Computed values

Q: What does vdW-DF-cx give for the (111) facet of Ti$_{6}$In$_{2}$N (Fm$\bar{3}$m, No. 225) (19.1 Å thick film)?
A: The electron work function is 4.16 eV.

Task: estimate the GGA-PBEsol result for the (010) facet of BaBi$_{2}$O$_{6}$ (Fddd, No. 70) (4.0 Å thick film).
Answer: EA 5.28 eV

Task: estimate the HSE06 hybrid DFT result for the (100) surface of TiWO3 (C2/m) (15.6 Å film).
Answer: near-Fermi-level density of states (DOS, window half-width ≈ 0.2 eV) 0.229 states/eV per atom

Task: estimate the HSE06 hybrid DFT result for the (100) facet of Zr$_{2}$Ta$_{2}$WC$_{5}$ (C2/m, No. 12) (4.6 Å thick film).
Answer: electron work function 4.76 eV